First-principles data

rev-vdW-DF2 gives the band of the rock of CH3 bonded to N (mixed with the antisymmetric deformation of CH3 bonded to N; the highest in wavenumber of 3 such; one mode per cell) at the reacting site after the step N-Hf(NH2)(NMe2)2* + NH3 → N-Hf(NH2)2(NMe2)* + HNMe2 (earlier: Hf(NMe2)4 binds at N-H and loses NMe2 as HNMe2, then NH3 replaces the grafted group's NMe2 with NH2, releasing HNMe2) on (0001)-oriented β-Si₃N₄ with 6.0 NH₂ and 6.0 NH surface species per nm² (A_cell = 1.5 nm²) (remark: not checked against measurements; the product may have lower forms) an infrared intensity (per cell, field normal to the surface) of 5.9 km/mol.